crystal  symmetry  system  method  remark  result
tetragonal InNi$_2$Zn  No. 123  -  HSE06 hybrid DFT  -  B$_0$ 139 GPa
orthorhombic Ni$_2$Rb$_3$CsO$_4$  No. 38  -  BEEF-vdW  doubtful: it includes the strain energy of another functional's geometry  enthalpy of formation -1.21 eV/atom
rhombohedral In$_3$Ga$_2$As$_2$Bi$_3$  No. 160  -  r2SCAN meta-GGA  -  average volume per atom 31.8 Å³ per atom
trigonal ZnNiBaF$_6$  No. 149  -  HSE06 hybrid DFT  without LO-TO splitting  highest Γ-point phonon frequency 443 cm⁻¹
tetragonal RbCsH$_2$I$_4$  No. 97  -  vdW-DF3-opt2  -  enthalpy of formation -1.02 eV/atom
Co3Al2Si  P4/mmm  -  r2SCAN meta-GGA  -  enthalpy of formation -0.54 eV/atom
trigonal BeCd$_2$S$_2$Te  No. 156  -  PET-OMAD-S (machine-learned potential)  -  average volume per atom 23.8 Å³ per atom
tetragonal Y$_2$NBi  No. 129  (110) plane strained biaxially by -2%  DFT (PBEsol)  without LO-TO splitting  highest Γ-point phonon frequency 518 cm⁻¹
BaGeAs  P-6m2  -  PBEsol+D3(BJ)  doubtful  DOS within ~0.2 eV of E$_F$ 0.486 states/eV per atom; average Fermi velocity 6.143 10⁵ m/s
monoclinic Zn$_2$MgSbAs  No. 12  -  mTASK  -  computed E$_g$ 0.49 eV
monoclinic ordered PbS$_{0.75}$Te$_{0.25}$  No. 12  -  DFT-LDA  -  average volume per atom 26.2 Å³ per atom
orthorhombic K$_2$Rb$_2$SeS  No. 31  (010) plane strained biaxially by +1%  DFT (PBEsol)  without LO-TO splitting  highest Γ-point phonon frequency 180 cm⁻¹
tetragonal Mg$_4$SSe$_2$Te  No. 115  -1.6% [110] uniaxial strain  r2SCAN meta-GGA  without LO-TO splitting  highest Γ-point phonon frequency 347 cm⁻¹
tetragonal CaBaF$_2$Br$_2$  No. 99  -  PET-MAD-S 1.6 (machine-learned potential)  without LO-TO splitting  highest Γ-point phonon frequency 292 cm⁻¹
tetragonal Au$_3$K$_2$Cs  No. 123  with the lattice vectors of CsRb$_2$Au$_3$  r2SCAN meta-GGA  -  mean NN distance 3.548 Å; average nearest-neighbor distance at the 8-coordinate K site 3.516 Å
tetragonal PdV  No. 123  -  DFT (PBEsol)  -  enthalpy of formation -0.22 eV/atom